Task: estimate the r2SCAN result for Zn7S3Se4 (No. 44).
Answer: volumetric mass density 4.839 g/cc, average nearest-neighbor distance ⟨dNN⟩ 2.380 Å, unit cell dimension a 3.922 Å, lattice constant b 27.50 Å, c-axis lattice parameter 5.533 Å and average bond length from Se to its 4 closest atoms 2.438 Å

Q: What does HSE06 give for Rb2Li4Br5Cl (C2)?
A: The volumetric mass density is 3.229 g/cc, the average nearest-neighbor distance ⟨dNN⟩ is 2.693 Å, the unit cell dimension a is 7.092 Å, the lattice constant b is 13.34 Å, the c-axis lattice parameter is 7.092 Å and the interaxial angle β in the conventional cell is 103.7 degrees.

Task: estimate the r2SCAN result for Ca4Cu2SO5 (No. 12).
Answer: volumetric mass density 3.674 g/cc, average nearest-neighbor distance ⟨dNN⟩ 2.077 Å, unit cell dimension a 6.379 Å, lattice constant b 11.76 Å, c-axis lattice parameter 4.863 Å and interaxial angle β in the conventional cell 98.12 degrees

Task: estimate the PBEsol result for the Rh-Co-Ir compound RhCo5Ir3 (No. 44) (remark: doubtful).
Answer: volumetric mass density 15.13 g/cc, average nearest-neighbor distance ⟨dNN⟩ 2.508 Å, unit cell dimension a 3.587 Å, lattice constant b 7.810 Å, c-axis lattice parameter 7.631 Å and average bond length from Co to its 12 closest atoms 2.557 Å

Task: estimate the PBEsol result for ordered Fe2Se1.5S1.5 (No. 155).
Answer: volumetric mass density 6.356 g/cc, average nearest-neighbor distance ⟨dNN⟩ 2.234 Å, unit cell dimension a 5.791 Å, c-axis lattice parameter 15.02 Å, average bond length from Se to its 4 closest atoms 2.392 Å and average bond length from S to its 4 closest atoms 2.200 Å

Q: What does r2SCAN give for the Sr-Pd-Cu-Ag compound Sr2Pd6Cu3Ag (No. 187)?
A: The volumetric mass density is 8.513 g/cc, the average nearest-neighbor distance ⟨dNN⟩ is 2.676 Å, the unit cell dimension a is 5.480 Å, the c-axis lattice parameter is 8.342 Å, the average bond length from Cu to its 6 closest atoms is 2.596 Å and the average bond length from Ag to its 6 closest atoms is 2.683 Å.

Task: estimate the PBEsol result for GdDyV2O8 (gadolinium dysprosium vanadium oxide) (No. 119).
Answer: volumetric mass density 5.693 g/cc, average nearest-neighbor distance ⟨dNN⟩ 1.808 Å, unit cell dimension a 7.147 Å, c-axis lattice parameter 6.278 Å, average bond length from Gd to its 8 closest atoms 2.379 Å and average bond length from Dy to its 8 closest atoms 2.366 Å

Task: estimate the r2SCAN result for the V-Cr-Os compound V6CrOs5 (No. 71).
Answer: volumetric mass density 13.61 g/cc, average nearest-neighbor distance ⟨dNN⟩ 2.550 Å, unit cell dimension a 4.215 Å, lattice constant b 5.980 Å, c-axis lattice parameter 12.67 Å and average bond length from Os to its 8 closest atoms 2.596 Å

Q: What does r2SCAN give for Ta4RuRh3Ga2Al2 (No. 44)?
A: The volumetric mass density is 12.15 g/cc, the average nearest-neighbor distance ⟨dNN⟩ is 2.586 Å, the unit cell dimension a is 4.440 Å, the lattice constant b is 10.61 Å, the c-axis lattice parameter is 7.696 Å and the average bond length from Rh to its 11 closest atoms is 2.758 Å.

Q: What does r2SCAN give for Y3Sn3Ge (yttrium tin germanide) (No. 63)?
A: The volumetric mass density is 6.281 g/cc, the average nearest-neighbor distance ⟨dNN⟩ is 3.005 Å, the unit cell dimension a is 4.155 Å, the lattice constant b is 11.36 Å, the c-axis lattice parameter is 15.58 Å and the average bond length from Ge to its 8 closest atoms is 3.056 Å.

Q: What does HSE06 give for GaAlO3 (gallium aluminum oxide) (No. 11)?
A: The volumetric mass density is 4.511 g/cc, the average nearest-neighbor distance ⟨dNN⟩ is 1.817 Å and the average bond length from Ga to its 7 closest atoms is 2.141 Å.

Q: What does r2SCAN give for PbGe2Se3 (Cmcm)?
A: The volumetric mass density is 6.519 g/cc, the average nearest-neighbor distance ⟨dNN⟩ is 2.808 Å, the unit cell dimension a is 12.00 Å, the lattice constant b is 6.922 Å, the c-axis lattice parameter is 7.228 Å and the average bond length from Pb to its 6 closest atoms is 3.048 Å.

Q: What does r2SCAN give for the Nb-V-Ir compound NbV3Ir4 (No. 139)?
A: The volumetric mass density is 14.74 g/cc, the average nearest-neighbor distance ⟨dNN⟩ is 2.701 Å, the unit cell dimension a is 5.548 Å, the c-axis lattice parameter is 7.425 Å, the average bond length from Nb to its 12 closest atoms is 2.725 Å and the average bond length from V to its 12 closest atoms is 2.725 Å.

Q: What does r2SCAN give for LuScTa2O8 (lutetium scandium tantalum oxide) (No. 3)?
A: The volumetric mass density is 8.102 g/cc, the average nearest-neighbor distance ⟨dNN⟩ is 1.966 Å, the unit cell dimension a is 4.919 Å, the lattice constant b is 5.714 Å, the c-axis lattice parameter is 5.180 Å and the interaxial angle β in the conventional cell is 92.49 degrees.

Q: What does r2SCAN give for VCr3Rh20 (Fmm2)?
A: The volumetric mass density is 11.71 g/cc, the average nearest-neighbor distance ⟨dNN⟩ is 2.632 Å, the unit cell dimension a is 8.544 Å, the lattice constant b is 16.14 Å, the c-axis lattice parameter is 9.315 Å and the average bond length from Cr to its 12 closest atoms is 2.658 Å.

Task: estimate the r2SCAN result for Ca2CdPSb (Cmc21).
Answer: volumetric mass density 4.234 g/cc, average nearest-neighbor distance ⟨dNN⟩ 2.793 Å, unit cell dimension a 4.370 Å, lattice constant b 16.31 Å, c-axis lattice parameter 7.601 Å and average bond length from P to its 6 closest atoms 2.821 Å

Q: What does r2SCAN give for Cu5NiSb2 (copper nickel antimonide) (No. 139)?
A: The volumetric mass density is 9.152 g/cc, the average nearest-neighbor distance ⟨dNN⟩ is 2.687 Å, the unit cell dimension a is 5.374 Å, the c-axis lattice parameter is 7.790 Å, the average bond length from Ni to its 12 closest atoms is 2.709 Å and the average bond length from Cu to its 12 closest atoms is 2.709 Å.

Task: estimate the r2SCAN result for HgPbTe2 (mercury lead telluride) (No. 123).
Answer: volumetric mass density 8.661 g/cc, average nearest-neighbor distance ⟨dNN⟩ 3.164 Å, average bond length from Pb to its 6 closest atoms 3.167 Å and average bond length from Hg to its 6 closest atoms 3.167 Å

Q: What does r2SCAN give for ordered CoSe1.25S0.75 (No. 146)?
A: The volumetric mass density is 6.613 g/cc, the average nearest-neighbor distance ⟨dNN⟩ is 2.332 Å, the unit cell dimension a is 8.042 Å, the c-axis lattice parameter is 9.776 Å, the average bond length from S to its 4 closest atoms is 2.336 Å and the average bond length from Se to its 4 closest atoms is 2.398 Å.

Q: What does r2SCAN give for Nb3MoCoNiCu2 (No. 25)?
A: The volumetric mass density is 8.899 g/cc, the average nearest-neighbor distance ⟨dNN⟩ is 2.588 Å, the average bond length from Co to its 14 closest atoms is 2.806 Å and the average bond length from Ni to its 14 closest atoms is 2.806 Å.

Q: What does r2SCAN give for the Hf-Sc-Ru-Ga compound HfSc2Ru2Ga (No. 139)?
A: The volumetric mass density is 8.704 g/cc, the average nearest-neighbor distance ⟨dNN⟩ is 2.767 Å, the unit cell dimension a is 4.631 Å, the c-axis lattice parameter is 19.23 Å, the average bond length from Sc to its 14 closest atoms is 3.003 Å and the average bond length from Hf to its 14 closest atoms is 3.003 Å.

Task: estimate the r²SCAN+D3(BJ) result for AlGa3TeSeS2 (Cm).
Answer: volumetric mass density 4.298 g/cc, average nearest-neighbor distance ⟨dNN⟩ 2.405 Å, unit cell dimension a 16.25 Å, lattice constant b 3.754 Å, c-axis lattice parameter 6.472 Å and interaxial angle β in the conventional cell 97.22 degrees

Task: estimate the r²SCAN+D3(BJ) result for Pt3TeSe2S3 (No. 8).
Answer: volumetric mass density 8.791 g/cc, average nearest-neighbor distance ⟨dNN⟩ 2.449 Å, unit cell dimension a 12.07 Å, lattice constant b 3.696 Å, c-axis lattice parameter 8.258 Å and interaxial angle β in the conventional cell 97.24 degrees

Task: estimate the r2SCAN result for Zn5HgTe6 (P31m).
Answer: volumetric mass density 6.045 g/cc, average nearest-neighbor distance ⟨dNN⟩ 2.659 Å, unit cell dimension a 7.556 Å, c-axis lattice parameter 7.184 Å, average bond length from Zn to its 4 closest atoms 2.652 Å and average bond length from Hg to its 4 closest atoms 2.828 Å

Task: estimate the r2SCAN result for ordered Sn0.5Si0.3Ge0.2 (No. 8).
Answer: volumetric mass density 4.940 g/cc, average nearest-neighbor distance ⟨dNN⟩ 2.530 Å, unit cell dimension a 22.22 Å, lattice constant b 4.251 Å, c-axis lattice parameter 6.081 Å and interaxial angle β in the conventional cell 105.6 degrees

Task: estimate the HSE06 result for Ge2TiSiO8 (No. 47).
Answer: volumetric mass density 5.266 g/cc, average nearest-neighbor distance ⟨dNN⟩ 1.843 Å, unit cell dimension a 2.824 Å, lattice constant b 6.215 Å, c-axis lattice parameter 6.276 Å and average bond length from Si to its 6 closest atoms 1.820 Å

Q: What does HSE06 give for Sr4Pb4S4TeSe3 (R3m)?
A: The volumetric mass density is 5.892 g/cc, the average nearest-neighbor distance ⟨dNN⟩ is 3.027 Å, the unit cell dimension a is 8.723 Å, the c-axis lattice parameter is 21.45 Å, the average bond length from Se to its 6 closest atoms is 3.129 Å and the average bond length from Te to its 6 closest atoms is 3.190 Å.

Task: estimate the HSE06 result for ZrSiO4 (No. 31).
Answer: volumetric mass density 4.604 g/cc, average nearest-neighbor distance ⟨dNN⟩ 1.874 Å, unit cell dimension a 2.984 Å, lattice constant b 9.681 Å, c-axis lattice parameter 4.577 Å and average bond length from Si to its 6 closest atoms 1.852 Å
When ZrSiO4 (phase not stated) is measured, the density is 4.7 g/cm³.

Task: estimate the r2SCAN result for the Nb-Ni-Pt compound Nb4NiPt (No. 10).
Answer: volumetric mass density 10.70 g/cc, average nearest-neighbor distance ⟨dNN⟩ 2.716 Å, average bond length from Pt to its 12 closest atoms 2.804 Å and average bond length from Ni to its 12 closest atoms 2.803 Å

Q: What does r²SCAN+rVV10 give for Sr5Pb3O8 (strontium lead oxide) (No. 44)?
A: The volumetric mass density is 7.106 g/cc, the average nearest-neighbor distance ⟨dNN⟩ is 2.446 Å, the unit cell dimension a is 7.441 Å, the lattice constant b is 10.26 Å, the c-axis lattice parameter is 7.275 Å and the average bond length from Pb to its 4 closest atoms is 2.467 Å.

Q: What does r2SCAN give for Cd8Zn2SeS7Te2 (No. 5)?
A: The volumetric mass density is 5.026 g/cc, the average nearest-neighbor distance ⟨dNN⟩ is 2.533 Å, the unit cell dimension a is 5.948 Å, the lattice constant b is 29.67 Å, the c-axis lattice parameter is 5.948 Å and the interaxial angle β in the conventional cell is 90.14 degrees.

Q: What does HSE06 give for Cs2Br2ClF3 (P3m1)?
A: The volumetric mass density is 2.986 g/cc, the average nearest-neighbor distance ⟨dNN⟩ is 2.280 Å, the unit cell dimension a is 5.021 Å, the c-axis lattice parameter is 13.20 Å, the ⟨dNN⟩ for F is 1.980 Å and the ⟨dNN⟩ for Cl is 2.317 Å.